Simulation summary

Crystal  Symmetry  Method  Result
CdP2  Pna21  HSE06 + SOC  undoped carriers of each sign (900 K) 3.7e+14 per cm³
Mg2Ga2Se5  P-3m1  HSE06 + SOC  undoped carriers of each sign (600 K) 1.3e+14 per cm³
α-V2O5  Pmmn  r2SCAN + SOC  undoped carriers of each sign (900 K) 2.3e+15 per cm³
In4As3P  Pmm2  HSE06 + SOC  undoped carriers of each sign (300 K) 1.4e+13 per cm³